We ran PBEsol ΔSCF on r2SCAN geometries on the tungsten–vacancy complex ($\mathrm{W_{Hf}}$–$\mathrm{V_{O}}$) in ordered Hf$_{0.5}$Zr$_{0.5}$O$_2$ (Pc, no. 7) (polar orthorhombic phase, Hf and Zr in alternate (001) planes, charge -2, on the O site with 2 Zr at 2.04 to 2.16 Å and 1 Hf at 2.13 Å, atom: W with 5 O at 2.04 to 2.36 Å and 1 Zr at 2.70 Å, part of the defect) (remark: such values missed their lab check, which had only other elements) and found that its core-level W 4f binding-energy shift (relative to W on Hf's site at charge +2) is -4.78 eV. When Sc on Hf's site next to W on Hf's site in monoclinic HfO2 (P21/c) (charge +1, atom: W with 7 O at 1.86 to 2.21 Å, part of the defect) is calculated with r2SCAN ΔSCF (remark: such values missed their lab check, which had only other elements), the core-level W 4f binding-energy shift (relative to W on Hf's site at charge +2) is -0.28 eV, the initial-state part of the W 4f shift (relative to W on Hf's site at charge +2) is -0.29 eV and the final-state (screening) part of the W 4f shift (relative to W on Hf's site at charge +2) is 0.01 eV. We ran PBEsol ΔSCF on HSE06+D3(BJ) geometries on a W atom (bonded to 5 Se at 2.48 to 2.53 Å and 1 W at 3.14 Å; 2.6 Å from the defect's centre; 3.1 Å into the monolayer WSe2 from the other interface) at a Se vacancy (charge -2; 1.6 Å into the monolayer WSe2 from the interface) in a stack of 1L WSe$_2$ covered by amorphous HfO$_2$ (remark: atoms' shifts narrowly missed their lab check; one small model of the interface) and found that its core-level W 4f binding-energy shift (relative to the same atom without the defect) is -1.19 eV, its initial-state part of the W 4f shift (relative to the same atom without the defect) is -1.14 eV and its final-state (screening) part of the W 4f shift (relative to the same atom without the defect) is -0.05 eV.